reaction Ta((CH3)3CN)(HN(CH3)2)(N(CH3)2)2N* → Ta((CH3)3CN)(N(CH3)2)2N* + HN(CH3)2* on N-terminated ε-TaN(10-11); harmonic transition-state theory on RPBE//rev-vdW-DF2; log10 of the forward rate coefficient in s⁻¹ at 200 °C 10.9; log10 of the forward rate coefficient in s⁻¹ at 300 °C 11.3; log10 of the forward rate coefficient in s⁻¹ at 400 °C 11.7; log10 of the reverse reaction rate per site in s⁻¹ at unit coverages and 300 °C -6.7
the reaction Mo(cyclo[C(CH2)CHCHCHCHCH])(PhMe)* → Mo(PhMe)* + cyclo[C(CH2)CHCHCHCHCH]* on Mo(110); harmonic transition-state theory on optB88-vdW//rev-vdW-DF2 (remark: the same calculation in rev-vdW-DF2 missed its lab check on barriers; an adsorbate's ring lies on the surface, and has nearly left its metal); log10 of the forward rate coefficient in s⁻¹ at 200 °C 8.0; log10 of the forward rate coefficient in s⁻¹ at 300 °C 9.0; log10 of the forward rate coefficient in s⁻¹ at 400 °C 9.6; log10 of the reverse reaction rate per site in s⁻¹ at unit coverages and 300 °C 3.1
reaction Co(iPr-amd)2* → Co(CH3CH(CH3)NC(CH3)NC(CH3)CH3)(iPr-amd)* + H* on Co/Si-terminated CoSi(100) precovered with 20.5 Co per nm², 1.56 nm² cell, iPr-amd: N,N'-diisopropylacetamidinate; harmonic transition-state theory on RPBE//rev-vdW-DF2 (remark: may include the slab's own magnetism; may be too fast, as any rise to the separated fragments isn't counted; may be bound too weakly, as this method favours another spin); log10 of the forward rate coefficient in s⁻¹ at 200 °C 3.8; log10 of the forward rate coefficient in s⁻¹ at 300 °C 5.4; log10 of the forward rate coefficient in s⁻¹ at 400 °C 6.5; log10 of the reactive sticking coefficient at 300 °C -12.7
CCHCHCHCCHCHC* → CHCHCCHCHCHC* + C* on Pt(111); harmonic transition-state theory on optB88-vdW//rev-vdW-DF2 (remark: the same calculation in rev-vdW-DF2 missed its lab check on barriers); log10 of the forward rate coefficient in s⁻¹ at 200 °C -2.3; log10 of the forward rate coefficient in s⁻¹ at 300 °C 0.3; log10 of the forward rate coefficient in s⁻¹ at 400 °C 2.1; log10 of the reverse reaction rate per site in s⁻¹ at unit coverages and 300 °C 0.8